We ran transition-state theory on r2SCAN+rVV10 (no better than guessing on published processes) on the initial uptake of (2,4-dimethylpentadienyl)(ethylcyclopentadienyl)ruthenium with no inhibitor on pair of bare Ru(0001) and, as its reference, amorphous TiO2 with 4.1 OH/nm² (precursor at 10 Pa) (remark: this method missed its lab check on sticking probabilities; first steps on ideal surfaces, not a film's selectivity; one patch of a glass that a learned potential made; this approach missed its lab check on selectivity; uptake on Ru(0001) may be too high; uptake on TiO2 may be too low) and found that its log10 of the uptake rate on Ru(0001) over that on TiO2 (250 °C) is 5.1 and its log10 of the uptake rate on Ru(0001) over that on TiO2 (350 °C) is 4.2.